Calculated properties

DFT-HSE06 predicts that Sr3Ca2ZnN3Cl3 in Cm (remark: doubtful: it includes the strain energy of another functional's geometry) has an energy of mixing from SrCaNCl and SrZnNCl in the R3m structure of -52.21 meV/atom.